Crystal & Space group & System & Method & Remark & Result \\
\hline
HfAgCu4 & F-43m & - & r²SCAN-L & - & density of states within about 0.2 eV of the Fermi level 0.522 states/eV per atom \\
AlB2-type ScZn$_2$ & - & - & rSCAN & - & density of states within about 0.2 eV of the Fermi level 0.588 states/eV per atom; mean Fermi velocity 5.443 10⁵ m/s \\
orthorhombic Hf$_3$TiN$_4$ & Cmmm & - & HSE06 & - & density of states within about 0.2 eV of the Fermi level 0.268 states/eV per atom \\
tetragonal MgNb$_2$Ni$_3$ & P4/mmm & - & r²SCAN & - & density of states within about 0.2 eV of the Fermi level 0.680 states/eV per atom \\
orthorhombic Au$_2$HgTe$_2$ & Pmmn & - & AM05 & doubtful & density of states within about 0.2 eV of the Fermi level 0.397 states/eV per atom \\
Mg2AuRh & Fm-3m & - & r²SCAN+SOC & - & density of states within about 0.2 eV of the Fermi level 0.464 states/eV per atom; mean Fermi velocity 5.914 10⁵ m/s \\
cubic Ca$_3$AlN & Pm-3m & using the Ca$_3$GaN cell parameters & r²SCAN & - & density of states within about 0.2 eV of the Fermi level 0.636 states/eV per atom; Drude plasma energy (mean over directions) 3.778 eV; resistivity times mean free path, ρλ (mean over directions) 16.06 10⁻¹⁶ Ω m² \\
tetragonal CaLaRh$_2$ & P4/mmm & - & r²SCAN+SOC & doubtful & density of states within about 0.2 eV of the Fermi level 0.504 states/eV per atom; mean Fermi velocity 4.622 10⁵ m/s \\
cubic TiIrCoIn & F-43m & - & PBEsol & - & density of states within about 0.2 eV of the Fermi level 0.424 states/eV per atom; mean Fermi velocity 3.258 10⁵ m/s; spin polarisation near the Fermi level 75.90 %; shear modulus (Hill average) 63.74 GPa; Young's modulus (Hill average) 172.9 GPa; elastic constant C11 247.9 GPa \\
IrRhIn2 & P4/mmm & - & HSE06 & - & density of states within about 0.2 eV of the Fermi level 0.362 states/eV per atom; mean Fermi velocity 5.519 10⁵ m/s \\
YTiPt4Al2 & P-6m2 & - & LDA & - & density of states within about 0.2 eV of the Fermi level 0.657 states/eV per atom \\
ZrPtAg & I4mm & on the lattice of TiPtAg & OFR2 & - & density of states within about 0.2 eV of the Fermi level 0.382 states/eV per atom; mean Fermi velocity 5.430 10⁵ m/s \\
tetragonal CuGa$_3$Bi$_2$Se$_2$ & P-4m2 & - & PBEsol+D3(BJ) & - & density of states within about 0.2 eV of the Fermi level 0.156 states/eV per atom \\
tetragonal YZrNb$_2$Ge$_2$ & P4mm & - & PBEsol & - & density of states within about 0.2 eV of the Fermi level 0.740 states/eV per atom; elastic constant C11 158.8 GPa; elastic constant C12 161.1 GPa; elastic constant C13 71.53 GPa; elastic constant C33 248.6 GPa; elastic constant C44 78.36 GPa \\
cubic OsPdBi & F-43m & - & optB88-vdW & - & density of states within about 0.2 eV of the Fermi level 0.729 states/eV per atom; mean Fermi velocity 4.816 10⁵ m/s; shear modulus (Hill average) 13.11 GPa; Young's modulus (Hill average) 37.98 GPa; elastic constant C11 130.4 GPa; elastic constant C12 117.8 GPa \\
tetragonal Zr$_5$MoSi$_4$ & P4/m & - & r²SCAN & - & density of states within about 0.2 eV of the Fermi level 0.451 states/eV per atom \\